A neutral In vacancy (site 1 of 3) in In5AlN6 [R3] (24-atom cell) was studied in r²SCAN, where its calculated energy gap between occupied and unoccupied states equals 0.158 eV.

Within GGA-PBEsol, Se substituting for P in Ga4PN3 [P-43m] (1 in 4) is found to have a calculated energy gap between occupied and unoccupied states of 0.000 eV.

A neutral In vacancy defect (Vac_In) (site 1 of 3) in ordered In₀.₅Ga₀.₅As [#156] (48-atom cell) was studied in HSE (remark: doubtful: the moment doesn't fit the electron count, so bands are partly filled on this k-mesh), where its calculated energy gap between occupied and unoccupied states equals 0.000 eV, its total spin moment per cell equals 2 μB and its maximum spin magnetic moment on a single atom equals 0.339 μB.

Substitutional C on the Ge site (C_Ge) in zinc-blende Si₀.₅Ge₀.₅ (12.5% C) was studied in GGA-PBE, where its calculated energy gap between occupied and unoccupied states equals 0.000 eV.

Within HSE, substitutional Pb on the In site (Pb_In) in InAl₂P₂As [#156] (1 in 4) is found to have a calculated energy gap between occupied and unoccupied states of 0.000 eV.

Substitutional Al on the In site (Al_In) in InGa₂Sb₃ [#119] (1 in 5) was studied in LDA, where its calculated energy gap between occupied and unoccupied states equals 0.000 eV.

Within HSE06@PBE, substitutional Al on the Ga site (Al_Ga) in In₃GaSe₂S₂ [#156] (under -3% of biaxial strain in the (0001) plane, 1 in 4) is found to have a calculated energy gap between occupied and unoccupied states of 1.971 eV.

Within r2SCAN+D3(BJ), substitutional Ge on the N site (Ge_N) (site 1 of 2) in Sc₂InN₃ [#71] (1 in 15) is found to have a calculated energy gap between occupied and unoccupied states of 0.078 eV.

Within vdW-DF, substitutional Ga on the Sn site (Ga_Sn) (site 1 of 3) in ordered Sn₀.₃₇₅Si₀.₆₂₅ [#25] (1 in 12) is found to have a calculated energy gap between occupied and unoccupied states of 0.000 eV.

Substitutional Se on the Sb site (Se_Sb) in In₃P₂Sb [#156] (1 in 4) was studied in r²SCAN, where its calculated energy gap between occupied and unoccupied states equals 0.000 eV.

Within LDA, Se substituting for Sb (next to 1 Al and 3 In) in InAl3AsSb3 [R3m] (8.33% Se) is found to have a calculated energy gap between occupied and unoccupied states of 0.000 eV.

Within PBE+D3, BiSbTe3 [R-3m] is found to have a calculated energy gap between occupied and unoccupied states of 0.087 eV.

Substitutional Te on the Sb site (Te_Sb) in InGaPSb [#25] (25% Te) was studied in GGA-PBEsol, where its calculated energy gap between occupied and unoccupied states equals 0.000 eV.

ordered Si₀.₁₂₅Ge₀.₈₇₅ [#38] was studied in r²SCAN, where its calculated energy gap between occupied and unoccupied states equals 0.000 eV.

Within WC, substitutional Pb on the vanadium site (Pb_V) in TiVO₃ [#161] (25% Pb) (remark: not the ground state) is found to have a calculated energy gap between occupied and unoccupied states of 0.061 eV.

Substitutional P on the S site (P_S) (site 1 of 4) in ordered Ti₀.₅Zr₀.₅S₂ [#164] (12.5% P) was studied in optB88-vdW, where its calculated energy gap between occupied and unoccupied states equals 0.000 eV.

Within HSE, Re substituting for Cr in Rb3Cr2Cl9 [P63/mmc] (1 in 4) is found to have a calculated energy gap between occupied and unoccupied states of 1.444 eV, a total spin moment per cell of 11 μB and a maximum spin magnetic moment on a single atom of 2.943 μB.

Substitutional Li on the Sn site (Li_Sn) (site 1 of 4) in Sn₄GeSeTe₄ [#8] (8.33% Li) was studied in RPBE, where its calculated energy gap between occupied and unoccupied states equals 0.000 eV.

Substitutional Bi on the Te site (Bi_Te) (next to 1 Li, 2 Sc and 1 Te) in LiScTe₄ [#14] (1 in 16) was studied in LDA, where its calculated energy gap between occupied and unoccupied states equals 0.000 eV.

Within GGA-PBE, AgGaNBr [R3m] is found to have a calculated energy gap between occupied and unoccupied states of 0.000 eV.

Substitutional P on the S site (P_S) in PdSeS [#29] (12.5% P) was studied in vdW-DF-C09, where its calculated energy gap between occupied and unoccupied states equals 0.000 eV.

Within r²SCAN, Pb₃Sn₂S₃Se₂ [#8] is found to have a calculated energy gap between occupied and unoccupied states of 0.081 eV.

Within GGA-PBE, SnSi₅Ge₆ [#156] is found to have a calculated energy gap between occupied and unoccupied states of 0.000 eV.

Within PBE0, a neutral Pb vacancy defect (Vac_Pb) (site 2 of 3) in PbSiC₂ [#156] (36-atom cell) (remark: doubtful: the moment doesn't fit the electron count, so bands are partly filled on this k-mesh) is found to have a calculated energy gap between occupied and unoccupied states of 0.000 eV, a total spin moment per cell of 3 μB and a maximum spin magnetic moment on a single atom of 0.399 μB.